SrNaSb in Pnma, No. 62 | r2SCAN+rVV10, averaged at 300 K | mean hole mass: 0.67 mₑ
PbZnO2 in P4mm | r2SCAN, averaged at 300 K | mean hole mass: 0.82 mₑ
matlockite-type lead bromofluoride | r2SCAN, averaged at 300 K | mean hole mass: 1.09 mₑ
WTeO6 in R-3 | r2SCAN, averaged at 300 K | mean hole mass: 3.30 mₑ
ordered Li2Hf0.5Ti0.5N2 in P2/m, No. 10 | r2SCAN, averaged at 300 K | mean hole mass: 0.56 mₑ
InRhRb2H6 in Fm-3m, No. 225 | r2SCAN, averaged at 300 K | mean hole mass: 0.15 mₑ
In4GeSiS4 in P-3m1 | a calculation of effective masses (r2SCAN on HSE06's structure, without spin-orbit coupling) | mean hole mass: 0.54 mₑ | density-of-states mass of the electrons: 0.28 mₑ | electron mass in the lightest direction: 0.23 mₑ | electron mass in the heaviest direction: 1.09 mₑ | electrons' distance to the next band at their edge: 0.22 eV | density-of-states mass of the holes: 0.82 mₑ
ε-InSe in P-6m2 | r2SCAN+rVV10, averaged at 300 K | mean hole mass: 0.30 mₑ [experimental value: InSe (hexagonal): hole mass 0.5 m_e (in the basal plane)]
PtNa2O2 in Immm, No. 71 | r2SCAN, averaged at 300 K | mean hole mass: 2.56 mₑ
GaSI in Pca21, No. 29 | a calculation of effective masses (r2SCAN on HSE06+D3's structure, without spin-orbit coupling) | mean hole mass: 2.40 mₑ | density-of-states mass of the electrons: 0.61 mₑ | electron mass in the lightest direction: 0.42 mₑ | electron mass in the heaviest direction: 0.90 mₑ | electrons' distance to the next band at their edge: 0.26 eV | density-of-states mass of the holes: 3.47 mₑ
antimony selenoiodide in Pnma, No. 62 | a calculation of effective masses (r2SCAN on HSE06+D3's structure, without spin-orbit coupling) | mean hole mass: 0.94 mₑ | density-of-states mass of the electrons: 0.92 mₑ | electron mass in the lightest direction: 0.20 mₑ | electron mass in the heaviest direction: 0.83 mₑ | electrons' distance to the next band at their edge: 0.19 eV | density-of-states mass of the holes: 3.00 mₑ
SbI3Cl8 in P-1, No. 2 | r2SCAN+rVV10, averaged at 300 K | mean hole mass: 3.37 mₑ